Relaxed structures from a DFT study of the surface groups on hydroxylated monoclinic ZrO2(001), with 7.5 bridging OH per nm²

They can include metastable forms, forms that only their symmetry keeps from distorting, and reference structures, such as a clean host or a free molecule. Many lattices were held, and may come from another functional. Learned potentials proposed many of the starting structures, and made any amorphous part.

A slab (16 H, 72 O and 32 Zr atoms), relaxed in HSE06-D3(BJ) with the first 36 atoms held:
120
Lattice="10.2553 0 0 0 10.4642 0 0 0 22" pbc="T T F"
H 3.344 1.965 4.751
H 8.471 1.965 4.751
H 3.344 7.197 4.75
H 8.47 7.197 4.752
O 3.894 1.322 5.206
O 9.021 1.323 5.207
O 3.893 6.554 5.206
O 9.021 6.554 5.207
H 0.603 0.282 5.307
H 5.73 0.278 5.312
H 0.602 5.511 5.311
H 5.73 5.51 5.311
O 4.349 3.903 5.533
O 9.478 3.904 5.533
O 4.349 9.136 5.533
O 9.477 9.136 5.533
O 1.222 0.825 5.826
O 6.349 0.824 5.828
O 1.222 6.057 5.827
O 6.349 6.056 5.827
Zr 3.026 5.014 6.452
Zr 8.153 5.014 6.452
Zr 3.026 10.246 6.452
Zr 8.154 10.246 6.452
Zr 5.121 2.435 6.68
Zr 10.249 2.435 6.68
Zr 5.122 7.667 6.68
Zr 10.249 7.667 6.68
O 1.74 3.493 6.997
O 6.868 3.492 6.996
O 1.74 8.725 6.997
O 6.868 8.724 6.997
O 3.649 1.244 7.786
O 8.777 1.244 7.787
O 3.649 6.476 7.786
O 8.777 6.476 7.787
O 4.055 3.929 8.072
O 9.183 3.929 8.072
O 4.055 9.161 8.072
O 9.183 9.161 8.072
O 0.852 1.645 8.571
O 5.979 1.645 8.572
O 0.852 6.877 8.571
O 5.979 6.877 8.571
Zr 2.483 2.808 8.964
Zr 7.61 2.808 8.964
Zr 2.482 8.04 8.964
Zr 7.61 8.04 8.964
Zr 4.747 0.232 9.402
Zr 9.875 0.232 9.402
Zr 4.747 5.464 9.402
Zr 9.875 5.464 9.402
O 1.292 4.285 9.712
O 6.42 4.285 9.712
O 1.292 9.517 9.712
O 6.42 9.517 9.712
O 3.181 1.343 10.343
O 8.309 1.343 10.343
O 3.181 6.575 10.343
O 8.309 6.575 10.343
O 3.63 3.885 10.627
O 8.757 3.885 10.627
O 3.63 9.117 10.627
O 8.757 9.117 10.627
O 0.391 0.941 11.262
O 5.518 0.941 11.262
O 0.391 6.173 11.262
O 5.518 6.173 11.262
Zr 2.069 4.996 11.568
Zr 7.196 4.996 11.568
Zr 2.069 10.228 11.568
Zr 7.196 10.228 11.568
Zr 4.328 2.426 12.006
Zr 9.456 2.426 12.006
Zr 4.328 7.658 12.006
Zr 9.456 7.658 12.006
O 0.844 3.57 12.378
O 5.971 3.57 12.378
O 0.844 8.802 12.378
O 5.971 8.802 12.378
O 2.754 1.3 12.904
O 7.881 1.3 12.904
O 2.754 6.533 12.904
O 7.881 6.533 12.904
O 3.176 3.986 13.185
O 8.304 3.986 13.185
O 3.176 9.218 13.185
O 8.304 9.218 13.185
O 5.061 1.761 13.986
O 10.189 1.761 13.986
O 5.061 6.994 13.986
O 10.189 6.993 13.986
Zr 1.688 2.793 14.276
Zr 6.816 2.793 14.276
Zr 1.688 8.026 14.276
Zr 6.816 8.025 14.276
Zr 3.772 0.238 14.525
Zr 8.9 0.238 14.525
Zr 3.772 5.47 14.525
Zr 8.9 5.47 14.525
O 0.458 4.424 15.093
O 5.586 4.424 15.093
O 0.458 9.656 15.093
O 5.586 9.656 15.093
O 2.468 1.355 15.447
O 7.596 1.355 15.447
O 2.468 6.588 15.447
O 7.596 6.587 15.447
H 1.072 4.961 15.618
H 6.2 4.961 15.618
H 1.072 10.193 15.618
H 6.2 10.193 15.618
O 2.893 3.931 15.745
O 8.021 3.931 15.745
O 2.893 9.163 15.745
O 8.021 9.163 15.745
H 3.42 3.287 16.218
H 8.548 3.287 16.218
H 3.42 8.519 16.218
H 8.548 8.519 16.218
